Calculated properties

When the B4PAs2Sb (010) surface [#8] (8.5 Å thin film) is calculated with EV93, the ionization energy is 4.90 eV. When the KCuSe (11-20) surface [#194] (8.2 Å thin film) is calculated with DFT (PBEsol), the ionization energy is 3.92 eV. When a nanosheet of InAlS3 [#36] (3-layer slab) is calculated with HISS, the ionization energy is 7.97 eV. When the (001) surface of KCN [Pmmn] (21.1 Å film) is calculated with PBEsol+D3(BJ), the ionization energy is 6.37 eV. We ran HSEsol+SOC on the AgBi2O3F (010) surface [#11] (5.3 Å thin film) and found that its ionization energy is 6.10 eV. When a nanosheet of PbAt2 [#166] (3-layer slab) is calculated with DFT-LDA, the ionization energy is 5.94 eV. When the (100) surface of ScIn3GaN5 [Imm2] (6.9 Å film) is calculated with r2SCAN meta-GGA (remark: doubtful: the cells may differ in a second way, such as a distortion that only some of them made, so their differences needn't come from the stated change), the ionization energy is 5.08 eV. We ran DFT (PBEsol) on the PbSnSSe (10-10) surface [#166] (6.0 Å thin film) and found that its ionization energy is 4.74 eV.